With r2SCAN on r2SCAN+rVV10 geometries, we obtain for a surface O atom (bonded to Si, and to Si of the adsorbate; 0.1 Å above the adsorbate-free surface's top heavy atom) beside the adsorbed product of the step O-SiMe2(NMe2)* + iPrOH → O-SiMe2(OiPr)* + HNMe2 (earlier: SiMe2(NMe2)2 binds at O-H and loses NMe2 as HNMe2) on α-cristobalite SiO2(101) surface with 4.9 single silanol groups per nm² (θ = 0.61 nm⁻²) (remark: the product may have lower forms) an O Bader charge (ground state) of -1.63 e and a Bader charge on O in the core-hole state, including the charge of the hole of -0.90 e.
Calculations on a surface O atom (bonded to 2 Al, and to Si of the adsorbate; 0.5 Å above the adsorbate-free surface's top heavy atom) beside reacted SiMe2(NMe2)2 (split into C4H12NSi (on Al and O) and C2H6N (on Al)) on bare α-Al2O3(0001) (coverage 0.73 per nm²) with r2SCAN on r2SCAN+rVV10 geometries (remark: other products may be lower) yield an O Bader charge (ground state) of -1.66 e and a Bader charge on O in the core-hole state, including the charge of the hole of -0.96 e.